First-principles data

According to rev-vdW-DF2, the reaction BHI2* → BHI* + I* on Mo(111) (remark: the saddle is mainly another motion than the bond's breaking; a reactant or product has no intact minimum; further bonds break past the saddle) has a stretched I-B bond length in the TS geometry (bond breaking) of 2.19 Å, a transition-state imaginary-mode wavenumber with immobile slab atoms, sign dropped of 88 cm-1, a Bader charge on the adsorbate in the transition state (net) of -0.28 e and a zero-point energy contribution to the forward activation barrier of -0.01 eV.